{"compound": "bare Cu(111)", "system": "surface Cu atom (bonded to H and 9 Cu; level with the adsorbate-free surface's top heavy atom; one of 3 alike) beside reacted HI (split into I (on Cu) and H (on Cu)), coverage 1.14 per nm²", "method": "r²SCAN on r²SCAN+rVV10 geometries", "remark": "other products may be lower", "ground-state QTAIM charge of Cu [e]": 0.07, "Q_Bader of Cu (final state, incl. core-hole charge) [e]": 0.56, "initial-state Cu 2p3/2 CLS range over like atoms (max − min) [eV]": 0.06}